Task: estimate the HSE06 result for a-InGaZnO (In:Ga:Zn = 1:4:1) with one O atom replaced by N (mean over 5 sites with 3 Ga around the replaced O) (remark: a learned potential made the glass; not checked against measurements, and a related check on crystals missed).
Answer: energy change on filling the oxygen vacancy from ½N$_2$ (charge 0 before and -1 after, Fermi level at the conduction band edge, negative if favourable) -0.37 eV

Task: estimate the binary-encounter-Bethe (BEB) theory on G0W0 levels//ωB97X-D3(BJ) result for gaseous AlH2(NMe3) (name: dihydrido(trimethylamine)aluminium) (remark: not checked against measurements).
Answer: electron energy E$_{max}$ at peak ionization cross section 65 eV

Task: estimate the r2SCAN result for Ca$_{\mathrm{Zr}}$ in cubic zirconium nitride (Fm-3m) (remark: not checked against measurements).
Answer: heat of solution of calcium (references: bulk Ca and bulk Zr) 0.71 eV

Q: What does r2SCAN ΔSCF on r2SCAN+rVV10 geometries give for a C atom (in C5H2F6O2; bonded to O and 2 C, and to O of the surface) of reacted hexafluoroacetylacetone (enol) (turned into C5H3F6O3 (with OH from the slab, on Ge)) on Ge(100)-(2×1), with one OH and one H on each dimer, and every OH on the same side of the row (coverage 0.78 per nm²) (remark: not checked against measurements; other products may be lower)?
A: The C 1s ΔBE (ref. C in gas-phase hfacH, bonded to O and 2 C, bonds to non-H atoms 1.23, 1.43 and 1.54 Å) is -1.34 eV, the initial-state part of the C 1s shift (relative to C bonded to O and 2 C in gaseous Hhfac, 1.23, 1.43 and 1.54 Å from its heavy neighbours) is 0.15 eV and the final-state (screening) part of the C 1s shift (relative to C bonded to O and 2 C in gaseous Hhfac, 1.23, 1.43 and 1.54 Å from its heavy neighbours) is -1.49 eV.

Q: What does binary-encounter-Bethe (BEB) theory on Hartree-Fock orbitals with an ωB97M-V threshold give for gaseous Co(EtCp) (name: (ethylcyclopentadienyl)cobalt) (remark: not checked against measurements)?
A: The 8 eV total electron ionisation (EI) cross-section is 0.264 Å².

Q: What does BEEF-vdW on rev-vdW-DF2 geometries give for an ordered monolayer of the sulfonic acid C18H38O3S (R-SO3H → RSO3* + ½ H2, R = octadecyl) on Ag(111) (clean surface) (4.63 molecules per nm², 1 per cell) (remark: this kind of calculation missed its lab check; such changes were mostly too negative)?
A: The work function shift ΔΦ on coating is -0.84 eV.

Task: estimate the r2SCAN result for oxygen vacancy in amorphous indium–zinc oxide (In:Zn atomic ratio 1:1) (Fermi level at the conduction band minimum, against ½O2) (remark: a learned potential made the glass; not checked against measurements).
Answer: σ$_{Ef}$ at the most stable site, over samples, q = +2 0.19 eV

Q: What does TASK give for V_N near the HfO$_2$/GaN(0001) interface (3.5 Å into the GaN from interface 2, the N face, (000-1), of GaN against HfO2, at a site bonded to 4 Ga) (remark: one site in one model; shallow levels aren't counted)?
A: The equilibrium charge state with E$_F$ = E$_{VBM}$ of GaN is 3 e and the lowest-energy charge state with the Fermi level at the GaN CBM is -1 e.

Task: estimate the PBEsol result for the band of the O-C stretch of CH bonded to two C and O (mixed with the C-C stretch of CH3 bonded to C; rock of CH3 bonded to C; one mode per cell) at the reacting site after the step AlMe2(OiPr) → AlMe(OiPr)* + Me* on bare (0001)-oriented Ru (1.0 nm² cell) (remark: such values missed their lab check in r2SCAN+rVV10; the product may have lower forms).
Answer: harm. freq. 932 cm-1

Task: estimate the RPBE//rev-vdW-DF2 result for the reaction Ni(CH2CHCH2)(Cp)* → Ni(CH2CHCH)(Cp)* + H* on Si-terminated NiSi2(111) precovered with 15.6 Ni per nm² (1.15 nm² cell).
Answer: reaction barrier measured from the adsorbed reactant 1.15 eV and E$_{TS}$ − E(gas-phase reactant) 0.81 eV

Q: What does HSE06 give for interstitial O near the interface of amorphous Al2O3 on amorphous InGa3Zn2O8 (5.4 Å into the amorphous Al2O3 from interface 1, bonded to 1 Al + 1 O at charge 0, bonded to 3 Al at charge -2) (remark: one site in one model; this method missed its lab check)?
A: The spacing of the (q/q−1) and (q+1/q) charge transition levels, U_eff = ε(q/q−1) − ε(q+1/q), at q = -1 is -1.38 eV.

Q: What does PBEsol give for the band of the O-H stretch of OH bonded to Hf (the 3rd highest in wavenumber of 3 such; one mode per cell) at the reacting site after the step O-Hf(C5H5)(OH)2* + H2O → O-Hf(OH)3* + CpH (earlier: HfCp(NMe2)3 binds at O-H and loses NMe2 as HNMe2, then H2O replaces the grafted group's NMe2 with OH, releasing HNMe2 (twice)) on α-cristobalite SiO2(101) with 4.9 single silanols per nm² (1.6 nm² cell) (remark: such values missed their lab check in r2SCAN+rVV10; the product may have lower forms)?
A: The harm. freq. is 3718 cm-1.

Task: estimate the HSE06 on r2SCAN geometries result for an O atom (bonded to 2 In and 1 Ga at 1.84 to 2.17 Å) in In-Ga-O in the amorphous phase (In:Ga at. ratio 2:1) (defect-free, quenched sample 7) (remark: such values missed their lab check; a learned potential made the glass).
Answer: electric quadrupole coupling constant C_Q of the O-17 nucleus 5.19 MHz

Task: estimate the HSE06 result for the Y$_{\mathrm{Al}}$–Hf$_{\mathrm{Al}}$ complex in w-aluminum nitride (in its lowest form at each charge) (remark: not checked against measurements).
Answer: change in defect formation energy at -1.5% volumetric strain under hydrostatic deformation, charge state 0 447 meV, change in defect formation energy at +1.5% volumetric strain under hydrostatic deformation, charge state 0 -434 meV, E$_{form}$(ε$_{biax}$ = -2%) − E$_{form}$(ε$_{biax}$ = 0), (001) plane, q = 0 929 meV, E$_{form}$(ε$_{biax}$ = +2%) − E$_{form}$(ε$_{biax}$ = 0), (001) plane, q = 0 -995 meV, formation enthalpy change of the defect in charge state 0 with uniaxial loading along [100] to -1% strain, preferred orientation 154 meV and formation enthalpy change of the defect in charge state 0 with uniaxial loading along [100] to +1% strain, preferred orientation -188 meV

Task: estimate the detailed balance with unit sticking on rev-vdW-DF2 result for adsorbed AlH$_2$Cl on Al-terminated Ni$_2$Al$_3$(10-11) (remark: this method missed its lab check on binding energies).
Answer: log10 k$_{des}$ (s⁻¹) at 200 °C -7.1, log10 k$_{des}$ (s⁻¹) at 300 °C -3.0 and log10 k$_{des}$ (s⁻¹) at 400 °C -0.1

Q: What does r2SCAN+rVV10 give for the (111) surface of cubic bixbyite Y$_2$O$_3$, initially clean, following adsorption of 4.6 HBr nm⁻² (1.94 nm² cell) (remark: a rebuilt layer, which a real surface needn't reach)?
A: The mean Bader charge of added Br bonded to 3 Y is -0.75 e and the r(Br-Y), average bond length for added Br atoms bonded to 3 Y is 3.015 Å.

Task: estimate the HSE06 result for the O$_{\mathrm{N}}$–Mn$_{\mathrm{Ga}}$ complex in hexagonal gallium nitride (charge 0, spin 5/2, about Cs symmetry, nucleus: Ga with 4 N at 1.90 to 1.96 Å, 3.19 Å from the atom with the most spin, mean of 2 alike) (remark: the isotropic part lacks core polarization).
Answer: Fermi contact term for ⁶⁹Ga 9.46 MHz and Ga-69 dipolar hyperfine constant A$_{dip}$ (A∥ = A$_{iso}$ + 2A_dip) 0.63 MHz

Q: What does LC-ωPBE-D3(BJ)/SMD//B3LYP-D4 give for F⁻-induced Si–Si bond scission in the silicon model cluster Si(OH)$_3$–SiH(SiH$_3$)$_2$ in water (3 further explicit waters, etchant at 1 mol/L, associative path) (remark: this method missed its lab check)?
A: The G(product complex) − G(separated reactants) at 25 °C is -55.7 kJ mol⁻¹.

Task: estimate the r2SCAN+rVV10 result for S-covered Au(100) at a coverage of 8.9 S atoms/nm², starting from the clean surface (1.34 nm² cell) (remark: a rebuilt layer, which a real surface needn't reach; from a provisional projection).
Answer: average ICOHP of the S-Au bonds for added S coordinated to 3 Au -2.72 eV and mean ICOBI per S–Au bond, added S with 3 Au neighbours 0.44

Q: What does r2SCAN molecular dynamics give for a PKA on the W sublattice of tungsten disulfide (2H polytype, bonded to 6 S, 150-atom cell at 0 K, at r2SCAN+rVV10's lattice, kicked along [-1 0.5 0.5 0.29], 24° from pointing at a bonded neighbour, on a line that passes 1.0 Å from the S atom 2.2 Å ahead)?
A: The peak displacement of the struck atom (6.91 eV recoil) is 0.87 Å, the peak displacement of the struck atom (11.9 eV recoil) is 1.57 Å, the peak displacement of the struck atom (14.3 eV recoil) is 2.06 Å, the peak displacement of the struck atom (17.2 eV recoil) is 2.62 Å, the peak displacement of the struck atom (18.8 eV recoil) is 2.90 Å and the peak displacement of the struck atom (20.6 eV recoil) is 3.39 Å.

Q: What does RPBE on r2SCAN geometries give for indium interstitial in amorphous Ru$_{50}$Ti$_{50}$ (relaxed from the largest voids, mean over sites) (remark: not checked against measurements; a learned potential made the glass; some hops end in hardly any well)?
A: The insertion energy at the transition state of the easiest hop, with respect to bulk In is 1.37 eV.

Q: What does PBEsol ΔSCF on r2SCAN+rVV10 geometries give for a surface O atom (bonded to Al, and to Ta of the adsorbate; accepting an H bond from O; 0.3 Å below the adsorbate-free surface's top heavy atom) beside reacted Ta(NtBu)(NEt2)3 (turned into C16H41N4Ta (with H2 from the slab, on O)) on amorphous Al$_2$O$_3$ with a surface OH density of 7.2 nm⁻² (coverage 0.45 per nm²) (remark: its lab check passed, but had no case like this; one small patch, and a learned potential made the glass; the surface is metastable, as it has a lower form; other products may be lower)?
A: The binding energy E$_b$ of the oxygen 1s level with respect to the vacuum level of the surface without adsorbates (calibrated to one measured line) is 534.99 eV and the O 1s binding energy shift relative to the substrate peak is -1.06 eV.

Q: What does r2SCAN give for an O atom (bonded to 1 Ga and 3 Zn; 3.43 Å from the defect) at interstitial H (charge -1; as H on metal; nearest metals Zn at 1.7 Å, Zn at 1.8 Å, Ga at 3.0 Å, Ga at 3.1 Å and Ga at 3.1 Å) in Ga-Zn-O in the amorphous phase (Ga:Zn at. ratio 1:1) (remark: such values missed their lab check; a learned potential made the glass; usually not the lowest form at this charge; the sign means little, as η is near 1)?
A: The electric quadrupole coupling constant C_Q of the O-17 nucleus is 4.10 MHz and the asymmetry parameter of the nuclear quadrupole interaction is 0.98.

Q: What does r2SCAN give for Mn$_{\mathrm{Ti}}$ in antiferrodistortive STO (net spin 3 μB at charge 0 and 4 μB at charge -1) (remark: depends on the cell's size; may include a distortion of the host itself; such values missed their lab check)?
A: The Franck–Condon shift d$_{FC}$ in charge state 0, from the geometry of charge state -1 is 1.13 eV, the electron–phonon coupling strength (Huang–Rhys factor) in charge state 0, from the geometry of charge state -1 is 37, the effective vibrational energy ħΩ of the charge 0 state along the 0/-1 configuration coordinate is 24 meV, the effective vibrational energy ħΩ of the charge -1 state along the 0/-1 configuration coordinate is 26 meV and the free-to-bound emission linewidth at 0 K (hole capture in charge state -1) is 0.51 eV.

Task: estimate the rev-vdW-DF2 result for Mo(NH3)Cp2 adsorbed on Mo/N-terminated β-Mo2N(001) (remark: an adsorbate's ring lies on the surface, and has nearly left its metal).
Answer: total net Bader charge summed over the adsorbate atoms -1.34 e, ΔΦ (after minus before adsorption) at one adsorbate per 1.62 nm² -0.97 eV and highest harmonic wavenumber of the adsorbate 3420 cm-1

Q: What does r2SCAN+rVV10 give for antipolar Pbca-HfO$_2$ with 6.25% of the host cations replaced by yttrium and 1.56% of the oxygen sites left vacant to compensate (clamped to the polar phase's (111) plane at -2% biaxial strain, in its own lowest orientation, one quasi-random Hf30Y2O63 cell) (remark: not checked against measurements)?
A: The relative energy (polar Pca2_1 film = 0) is -16.6 meV per formula unit.

Q: What does HSE06 give for the La$_{\mathrm{Hf}}$–La$_{\mathrm{Hf}}$ complex in monoclinic hafnia (P2$_1$/c) (charge -1, spin 1/2, about C1 symmetry, nucleus: La with 7 O at 2.24 to 2.44 Å, part of the defect, 4.36 Å from the atom with the most spin) (remark: this charge is never the stable one; the isotropic part lacks core polarization)?
A: The ¹³⁹La isotropic hyperfine coupling constant is 8.70 MHz and the anisotropic HF constant b of ¹³⁹La (defined by A∥ = a + 2b) is 2.97 MHz.

Task: estimate the PBEsol + Boltzmann transport result for rhombohedral Ni$_2$AuSn$_4$ intermetallic (R-3m) (remark: the same calculation in r2SCAN missed its lab check).
Answer: electrical resistivity due to phonon scattering at 295 K, current along a 8.45 uOhm cm, c-axis phonon-limited resistivity at 295 K 18.8 uOhm cm and orientationally averaged phonon-limited resistivity at 295 K 10.4 uOhm cm

Q: What does HSE06 give for Pt on Si's site in 3C-SiC (F-43m) (net spin 0 μB at charge +2 and 1 μB at charge +1) (remark: the same atoms are lower as another defect; such energies were too low in their lab check)?
A: The vertical PL energy, conduction band electron captured by the defect at q = +2 is 1.24 eV, the vertical electron photoionization energy of the defect in charge state +1 is 1.82 eV, the vertical emission energy for radiative capture of a hole by the defect in charge state +1 is 0.40 eV and the vertical valence-band-to-defect transition energy, initial charge +2 is 0.99 eV.

Task: estimate the DD-r2SCAN result for Pd on Cd's site in zinc-blende CdTe (F-43m) (net spin 3 μB at charge +1 and 2 μB at charge 0).
Answer: offset ΔQ of the potential energy curve minima for charge states +1 and 0 5.94 amu^½ Å and ΔR$_{max}$ between charge states +1 and 0 0.20 Å

Task: estimate the r2SCAN result for interstitial C diffusion in cubic tungsten (Pm-3n) (at the highest saddle for diffusion in three dimensions, C next to 5 W).
Answer: lower vibrational energy ħω of C perpendicular to the migration path (host atoms fixed) 61 meV and higher vibrational energy ħω of C perpendicular to the migration path (host atoms fixed) 111 meV

Q: What does r2SCAN+rVV10//rev-vdW-DF2 give for the AlH$_3$(N(CH$_3$)$_3$) adsorption complex on Al/Co-terminated CoAl(110) with 3.3 PF$_3$/nm² pre-adsorbed (0.91 nm² cell) (remark: the same calculation in rev-vdW-DF2 missed its lab check on clean surfaces; it may split as it lands; the slab's lower magnetic state isn't used)?
A: The ΔΔE_ads vs. clean surface (positive = weaker binding) is 0.01 eV.